{"compound": "CrFeB2", "space_group": "Amm2", "method": "DFT-r2SCAN", "abs. cross section per particle volume (small sphere in water, 400–700 nm) [μm²/μm³]": 13, "abs. cross section per particle volume (small sphere in water, 700–1350 nm) [μm²/μm³]": 4.3}
{"compound": "Ag₆Zn₆In", "space_group": "P6/mmm", "method": "DFT-r2SCAN", "abs. cross section per particle volume (small sphere in water, 400–700 nm) [μm²/μm³]": 11, "abs. cross section per particle volume (small sphere in water, 700–1350 nm) [μm²/μm³]": 2.1}